Crystal, Symmetry, Case, Theory, Remark, Result
a-In-Ga-O (cation ratio In:Ga = 1:2), -, "In atom (with a share of the trapped electrons; neighbours O at 2.15, 2.21, 2.28 and 2.63 Å; nearest metal In at 2.77 Å; 3.51 Å from the defect) at interstitial H (charge -1; as a hydroxyl; nearest metals Ga at 2.4 Å, Ga at 2.4 Å, Ga at 2.5 Å, Ga at 2.7 Å and In at 2.9 Å)", DFT (r2SCAN), "a learned potential made the glass; metals trap two of the electrons, and in HSE06 such forms are almost never as stable as charge +1; includes a lasting rearrangement of the glass", excess s-electron population in the atomic sphere over that of the same atom in the absence of the defect 0.20
bare β-Mo2N-type tetragonal W2N(001), -, "ordered monolayer of the phosphonic acid C8H19O3P (R-PO(OH)2 → RPO3H* + ½ H2, R = octyl), packing density 3.64 molecules/nm², 2 per supercell", rev-vdW-DF2, this kind of calculation missed its lab check, "molecular layer thickness, taken as the vertical distance from the uncoated surface's top atom to the layer's top atom, H not counted 10.0 Å"
HfZrO4, Pc, "Al on Zr's site next to interstitial H, net spin 1 μB at charge -1 and 0 μB at charge -2, in a metastable form at charge -2", DFT (r2SCAN), "one charge is never the lowest (negative U); one charge would lose its carrier to a band; such barriers missed their lab check, and real ones can be far lower", "ΔE_b for electron capture, q = -1 (classical, from potential energy curves along the configuration coordinate) 0.28 eV"
a-Ga-Zn-O (cation ratio Ga:Zn = 1:2), -, "Zn atom (bonded to 5 O; 3.91 Å from the defect) at an O vacancy holding one H (charge -1; as H on metal; the missing O was bonded to 1 Ga and 2 Zn; nearest metals Zn at 1.5 Å, Ga at 1.6 Å, Zn at 1.9 Å, Ga at 3.2 Å and Zn at 3.2 Å)", DFT (r2SCAN), "not checked against measurements; a learned potential made the glass; metals trap two of the electrons, and in HSE06 such forms are almost never as stable as charge +1; without the cell's charged background, about 0.2 eV higher per unit of positive charge; with the core hole its sign may differ", initial-state Zn 1s core-level shift (CLS) from the mean Zn binding energy in the defect-free film 0.00 eV; initial-state Zn 1s core-level shift (CLS) from the same atom's binding energy in the pristine structure -0.05 eV
3C-SiC (F-43m) with Tl on 6.25% of the C sites (3.0×10²¹ cm⁻³), -, "periodic array of neutral dopants, at the undoped r2SCAN lattice, no spin-orbit coupling", TASK on r²SCAN geometries, not checked against measurements; the valence band edge is ill-defined, "computed mean energy of the lowest minority-spin impurity band in the gap above the valence band edge 1.30 eV; computed bottom of the lowest-lying minority-spin impurity band within the bandgap, relative to the VBM 0.98 eV; computed upper band edge of the lowest minority-channel dopant band within the bandgap, referenced to the VBM 1.87 eV; occupation of the lowest in-gap minority-spin impurity band 100 %; thallium share of the lowest minority-spin impurity-derived band in the band gap 29 %; lowest minority-spin in-gap IB weight on Tl's neighbors 26 %"
reaction Ru(EtCp)* + O* → Ru(cyclo[C(CHCH3)CHCHCHCH])* + OH* on Ru(0001), -, -, harmonic transition-state theory on rev-vdW-DF2, "this method missed its lab check on barriers; an adsorbate's ring lies on the surface, and has nearly left its metal; the barrier may be too low, as DFT didn't follow the whole path", "log10(k_rev/s⁻¹) at 300 °C, per site at unit coverages 5.9"
anatase TiO2 with 2 Al for Ti and 1 O vacancy in 32 formula units, -, "lowest arrangement found, stress-free, space group C2/m", r²SCAN+rVV10, not checked against measurements, oxygen character of the valence-band-edge states 0.98; relative contribution of Ti orbitals to the CB edge 0.97
monoclinic HfO2 (-111) surface after fluorination (18.3 × 10¹⁴ F atoms/cm²), -, "C atom (in CH4, which has no bond to the surface; bonded to 4 H) of reacted AlHMe2 (split into CH3Al (on F) and CH4 (with no bond to the surface)), coverage 0.76 × 10¹⁴ cm⁻²", PBEsol ΔSCF on r²SCAN+rVV10 geometries, "not checked against measurements; the surface is metastable, as it has a lower form; other products may be lower", core-level C 1s binding-energy shift (relative to C bonded to 3 H and Al in gaseous AlHMe2) 0.90 eV
non-crystalline MgAl2O4, -, "one Kr atom, at one cell's bottleneck, in a ring of 4 Al, 2 Mg and 6 O atoms, centred 1.55 Å from the nearest atom of the undisturbed glass, closest contact Kr to Al 2.59 Å", PBE0-D3(BJ) on r²SCAN+rVV10 geometries, not checked against measurements; a learned potential made the glass; bonds of the glass change; a lower path may be missing, "permeation activation energy E_P (maximum along the most favorable pathway through the glass, measured from the free gas) 5.04 eV; energy barrier for diffusion along the easiest path through the glass (highest point minus lowest-energy site) 4.12 eV"
amorphous InGaZnO_x (In/Ga/Zn molar ratio 2/1/2), -, "H atom (of a hydroxyl; nearest O at 0.966 and 2.72 Å; its O has Zn at 2.07 Å (which has 3 O), In at 2.24 Å (6 O), Zn at 2.25 Å (5 O)) at interstitial H (charge -1; as a hydroxyl; nearest metals Zn at 2.6 Å, Zn at 2.7 Å, In at 2.7 Å, Ga at 3.0 Å and Zn at 3.2 Å)", LAK on r²SCAN geometries, "such values missed their lab check, which had only other elements; a learned potential made the glass; it may ionize in a larger cell; metals trap two of the electrons, and in HSE06 such forms are almost never as stable as charge +1; includes a lasting rearrangement of the glass", quadrupolar coupling C_Q(²H) 0.306 MHz; quadrupole asymmetry parameter η 0.04
CH3CHCH2 adsorbed on the Ir (100) facet, -, -, r²SCAN+rVV10//rev-vdW-DF2, the same calculation in rev-vdW-DF2 missed its lab check, adsorption energy (negative values indicate binding) -1.95 eV; energy of formation from CH4(g) and H2(g) 1.22 eV
interstitial H near the interface of Si3N4 on GaN(1-100), -, "0.0 Å into the GaN from interface 2, bonded to 1 N at charge +1, bonded to 1 Si at charge -1, Fermi level at the VBM of GaN, against H2 molecules", hybrid DFT (HSE06), one site in one model; its depth differs with its charge; not checked against measurements, formation energy (q = +1) -2.70 eV; formation energy (q = -1) 4.26 eV
alpha-cristobalite SiO2 (101) surface carrying 4.9 × 10¹⁴ single silanols/cm², -, "band of the O-H stretch of OH bonded to Hf (the higher in wavenumber of 2 such; one mode per cell) at the reacting site after the step Hf-O-H* + SiH(NMe2)3 → Hf-O-SiH(NMe2)2* + HNMe2 (earlier: HfCl4 binds at O-H and loses Cl as HCl, then H2O replaces the grafted group's Cl with OH, releasing HCl (three times)), slab model with a cell area of 1.6 nm²", r²SCAN+rVV10, such values missed their lab check in r2SCAN+rVV10; the product may have lower forms, "harmonic vibrational wavenumber ν̃ 3894 cm^-1; Morse-corrected vibrational frequency 3709 cm^-1; harmonic freq. (deuterated, H → D) 2838 cm^-1"
wurtzite GaN, P63mc, "Rh on Ga's site, charge -1, spin 3/2, about C3v symmetry, nucleus: N with 3 Ga at 1.90 Å and 1 Rh at 2.13 Å, 2.13 Å from the atom with the most spin, mean of 4 alike", PBEsol on HSE06 geometries, -, isotropic part of the nitrogen-14 hyperfine tensor 6.94 MHz; ¹⁴N anisotropic hyperfine constant b (A∥ = a + 2b) 1.96 MHz; C_Q(¹⁴N) -0.26 MHz; ∫(ρ↑ − ρ↓) dV over the atom's Voronoi cell 0.191 electrons
elementary step SiCH3* + * → CH3* + Si* on Pt(111), -, -, rev-vdW-DF2, -, length of the breaking C-Si bond in the transition state 2.19 Å; modulus of the imaginary harmonic frequency of the transition structure on a rigid slab 268 cm^-1; net QTAIM charge on the adsorbate in the transition state 1.17 e; ZPE correction to the forward barrier -0.05 eV
GaP (space group F-43m) doped with 3.9×10²⁰ cm⁻³ Be occupying 1.56% of the Ga sublattice, -, "without spin-orbit coupling, periodic arrangement of neutral dopant atoms, undoped bulk r2SCAN cell dimensions", DFT (r2SCAN), not checked against measurements, band velocity at E_F normalised to the undoped value after correction for band folding by the dopant array 0.99; spectral weight retained by the unfolded band at E_F 99 %; relative Be weight in the band's Fermi-surface states 0.4 %; percentage contribution of the replaced atom to the undoped band at the Fermi level 0.4 %
monolayer of WS2, -, "one impact of a neutral 15 eV Ar atom, incident along the normal, aimed at a point 0.1 Å from the highest W atom, on a line that passes 1.77 Å from S at the top and 1.80 Å from S at the top, slab at 0 K, depths below the host's highest atom, negative above it", r²SCAN molecular dynamics, "one trajectory, not a mean", potential energy gain after 1.3 fs -0.02 eV; potential energy gain after 8.9 fs 0.15 eV; potential energy gain after 16.7 fs 1.28 eV; potential energy gain after 25.2 fs 5.45 eV; potential energy gain after 31.6 fs 9.35 eV; potential energy gain after 50.4 fs 11.80 eV
single F atom adsorbed on Al(100), -, -, DFT-PBEsol, the same calculation in r2SCAN+rVV10 missed its lab check on barriers, "E_d (hopping, easiest direction) 0.210 eV"
4H-SiC, -, "pair made of a F substitutional on C and a Ti substitutional on Si, 4H polytype, charge 0, spin 1/2, on the hexagonal site of Si and the quasi-cubic site of C, about Cs symmetry, nucleus: Ti with 3 C at 1.99 to 2.08 Å and 1 F at 2.02 Å, part of the defect and with the most spin", PBEsol on HSE06 geometries, -, ∫(ρ↑ − ρ↓) dV over the atom's Voronoi cell 0.438 electrons
perovskite SrZrO3 with 2 Nb for Zr and 1 Sr vacancy in 8 formula units, -, "lowest arrangement found, stress-free, space group P1", DFT-PBEsol, not checked against measurements, computed energy band gap 3.1 eV
the reaction SiCl4* → SiCl3* + Cl* on Si-terminated tetragonal MoSi2(112) precovered with 5.6 I per nm², -, 1.24 nm² cell, optB88-vdW//rev-vdW-DF2, "the same calculation in rev-vdW-DF2 missed its lab check on clean surfaces' barriers; the barrier may be too high, as the path starts above the reactants' lowest state; the surface itself rearranges; the layer rearranges into a higher form than its reference, and a lower one may exist; the search may have missed a lower arrangement of the layer; it binds differently on the clean surface", ΔE_TS relative to the clean surface (gas-phase reference for both) 1.37 eV
alpha-Al2O3, "R-3c, #167", "Rh substitutional on Al, charge +1, spin 1/2, about C1 symmetry, nucleus: O with 3 Al at 1.89 to 2.05 Å and 1 Rh at 1.97 Å, 1.97 Å from the atom with the most spin", hybrid DFT (HSE06), -, smallest-magnitude principal value of the ¹⁷O hyperfine tensor 2.53 MHz; ¹⁷O A-tensor eigenvalue of intermediate magnitude 4.59 MHz; largest-magnitude principal value of the ¹⁷O hyperfine tensor -14.8 MHz; core spin-polarisation contribution to A_iso(¹⁷O) 3.31 MHz
zinc-blende BAs, -, "Pd(i) migration, path: the lowest for long-range travel, charge 0", DFT-PBEsol, not checked against measurements, "activation energy for migration 0.99 eV; migration volume ΔV_m = ∂E_m/∂P -1.3 Å^3; slope of migration energy vs. tensile biaxial strain in the (001) plane 17 meV/%; min. dE_m/dε over orientations (uniaxial stress ∥ [110], tensile ε > 0) 8 meV/%; largest (most positive) strain coefficient of the migration energy among orientations, under uniaxial tension along [110] 8 meV/%"
Ti(N(CH3)2)2Cl2 adsorbed on Al-terminated Al3Ti(110) precovered with 5.0 C2H5 per nm², -, 1.4 nm² cell, optB88-vdW//rev-vdW-DF2, the same calculation in rev-vdW-DF2 missed its lab check on clean surfaces; it binds differently on the clean surface, "change in adsorbate binding energy from the clean surface (positive = weakened, negative = strengthened) 1.49 eV"
a-Ga-Zn-O (cation ratio Ga:Zn = 5:1), -, "Ga atom (bonded to 5 O at 1.86 to 2.14 Å), undefected host, quenched structure no. 7", HSE06 on r²SCAN geometries, such values missed their lab check; a learned potential made the glass, ⁷¹Ga quadrupole coupling constant (C_Q) 23.1 MHz
GaAs, -, "pair made of a Be substitutional on Ga and a Ga vacancy defect, spin magnetic moments of 2 and 1 μB in charge states -2 and -3, respectively", HISS, the pair isn't bound at some charges; this method missed its lab check, (3-/2-) CTL above the VBM 0.88 eV; (3-/2-) CTL below the CBM 0.84 eV
"wz-Zn0.67Mg0.33O with Ga and compensating vacancies on 8.33% and 4.17% of the cation lattice sites, respectively", -, "stress-free, Zn26Mg16Ga4O48 SQS supercell, one configuration", r²SCAN+rVV10, this method missed its lab check, "high-frequency relative permittivity ε_∞ perpendicular to c 3.58; ε_∞,∥ 3.64"
"NH2/NH-terminated β-Si3N4(0001) (6.0 and 6.0 nm⁻², respectively)", -, "etch step (*N)SiF3 + HF(g) + HF(g) → *NH + HF(g) + SiF4(g) (HF breaking the last Si-N back bond, with a second HF as the proton's relay; once the site has reacted with 2 HF; the site also has a dative bond), in-plane supercell area: 1.50 nm2", r²SCAN+rVV10, not checked against measurements; the reference surface relaxed to a lower form, "ΔE_r from isolated reactants to desorbed products -0.62 eV; reaction energy before product desorption, relative to the separated reactants -2.08 eV; E_des of both gaseous products 1.46 eV"
"capacitor at V = 0 (film: wurtzite Al0.67Sc0.33N (0001), both electrodes: TiN (111) with Ti termination)", -, "8 cation planes thick, ordered alloy with zigzag chains of the rarer cation, rock-salt TiN strained to fit the film, single domain, with Y in place of all the outermost cations at its top interface, polarized toward the top interface", LDA on r²SCAN+rVV10 geometries, the same calculation in HSE06 missed its lab check; the electrode is strained by up to 5.6%; an interface reacted, electron Schottky barrier height with polarization pointing away from the interface 0.56 eV; electron Schottky barrier height with polarization pointing toward the interface 0.79 eV; hole SBH at the interface on the tail side of the polarization vector 2.27 eV; hole Schottky barrier height with polarization pointing toward the interface 2.05 eV
MgF2 (110) surface, -, "ligand transfer F* + SiCl4 → Cl* + SiFCl3, which hands Cl to a top Mg atom (originally bonded to 5 F), in-plane supercell area: 1.58 nm2", ωB97M-V//r²SCAN+rVV10, r2SCAN+rVV10 missed its lab check on barriers, "activation energy from the adsorbed state 0.68 eV; ΔE_TS (relative to the separated reactants) -0.04 eV; activation energy of the reverse reaction, measured from the adsorbed products 0.38 eV"
gaseous GaMe2Br, -, name: bromodimethylgallium, binary-encounter-Bethe (BEB) theory on G0W0 levels//ωB97X-D3(BJ), this method missed its lab check, maximum of the total ionization cross section σ_ion(E) for electron collisions 13.8 Å²
cubic BN, -, "pair made of a Be substitutional on B and H at an interstitial site, charge 0, Cs symmetry, local vibrational mode: the highest of 2, mainly a stretch of N-H", DFT (r2SCAN), -, proportion of the vibrational mode's kinetic energy localised on the hydrogen of the defect 0.94; fraction of the mode's kinetic energy on one N atom 1.02 Å from the defect H atom 0.06; angle of the mode eigenvector to a ⟨110⟩ axis at the defect's hydrogen atom 16 degrees